{"compound": "GaB7In4P8As4", "space_group": "Fmm2", "method": "r²SCAN", "energy relative to the composition-weighted average of Ga2InP2As and B2InP2As in their Pmm2 forms [meV atom⁻¹]": 29.09}